Computed values

Within DD-PBE0 on HSE06 geometries, the F–Zr complex (FO–ZrAl) in alpha-Al<sub>2</sub>O<sub>3</sub> (R-3c) (charge +1, spin 1/2, about C1 symmetry, nucleus: Al with 6 O at 1.84 to 2.00 Å, 3.56 Å from the atom with the most spin) is found to have a ²⁷Al nuclear quadrupole coupling constant (NQCC) of -5.25 MHz and a spin density integrated over the atom's Voronoi cell of 0.004 electrons.

The Zr–H complex (Zr<sub>Al</sub>–H<sub>i</sub>) in wurtzite AlN (P6<sub>3</sub>mc) (charge +1, spin 1/2, about Cs symmetry, nucleus: Al with 4 N at 1.88 to 1.90 Å, 3.92 Å from the atom with the most spin, mean of 2 alike) was studied in r²SCAN on HSE06 geometries (remark: this charge is never the stable one; the sign means little, as η is near 1), where its ²⁷Al nuclear quadrupole coupling constant (NQCC) equals 1.94 MHz.